Simulation summary

Compound	System	Functional	Remark	Result
amorphous Ga-Zn mixed oxide with a molar Ga-to-Zn ratio of 1:1	H atom (of a hydroxyl; nearest O at 0.977 and 2.00 Å; its O has Zn at 2.05 Å (which has 4 O), Zn at 2.05 Å (4 O), Ga at 2.19 Å (5 O)) at interstitial H (charge +1; as a hydroxyl; nearest metals Zn at 2.4 Å, Zn at 2.4 Å, Zn at 2.5 Å, Ga at 2.6 Å and Ga at 2.7 Å)	LAK on r²SCAN geometries	such values missed their lab check, which had only other elements; a learned potential made the glass; includes a lasting rearrangement of the glass	quadrupole coupling C_Q of ²H 0.257 MHz; field-gradient asymmetry η 0.07
the reaction Ta(NH2)I4* + H* → Ta(NH2)I3* + HI* on N-terminated ε-TaN(10-11)	-	r²SCAN+rVV10//rev-vdW-DF2	the same calculation in rev-vdW-DF2 missed its lab check; close to its periodic image, so may depend on the cell's size; the barrier may be far too high, as the path may not begin at the reactant's lowest pose; no saddle, and the path may rise further	energy of the proposed path's top above the separately adsorbed reactants 3.56 eV